DFT results

[RPBE//r2SCAN+rVV10] β-Si3N4(0001) surface without terminating groups, etch step *NH + HCl(g) → Cl (on 1 Si) + *NH-H (HCl splitting its H-Cl bond; once the site has reacted with 1 HCl), computational cell spanning 1.50 nm² in the surface plane (remark: not checked against measurements; the surface is metastable, as it has a lower form): adsorption energy before reaction (negative if bound) = -0.15 eV, reaction energy (from the separated reactants to the product) = -1.38 eV
[r2SCAN meta-GGA] melt-quenched amorphous InGaZnO4 (quench rate 3 K/ps), interstitial H (charge 0; as H on metal; nearest metals Zn at 1.7 Å, In at 2.4 Å, Ga at 2.5 Å, Ga at 2.6 Å and In at 3.0 Å) (remark: not checked against measurements; a learned potential made the glass; this form is never the stable one in HSE06): standard deviation of the whole ESR pattern from In, Ga and H hyperfine splittings = 21.3 mT, standard deviation of the whole ESR pattern from In, Ga and H hyperfine splittings (without the nucleus that adds most) = 12.4 mT, participation ratio of the spin (as a share of a cell of about 170 atoms) = 0.033
[PBE0-D3(BJ)] gas-phase reaction AlH2I → AlI + H2 (remark: the same calculation in ωB97M-V missed its lab check on main-group barriers): activation enthalpy at 298 K (one step) = 281.2 kJ/mol, activation entropy at 298 K and 1 bar (one step) = 8 J/(mol K)
[TASK on r2SCAN+rVV10 geometries] short-circuited Ru(0001)/Hf0.5Zr0.5O2(111)/Ru(0001) capacitor with a polar Pca2_1 film, single-domain ordered-alloy slab with 6 cation planes, hexagonal close-packed ruthenium strained to match it, abrupt contacts, P = 0 for cubic fluorite, oxygen excess of 1/2 per outermost cation at the top contact, P directed toward it (remark: the same calculation in HSE06 missed its lab check): electron barrier (interface that the polarization points away from) = 2.27 eV, electron barrier (interface that the polarization points toward) = 2.88 eV, hole barrier (interface that the polarization points away from) = 3.07 eV, hole barrier (interface that the polarization points toward) = 2.46 eV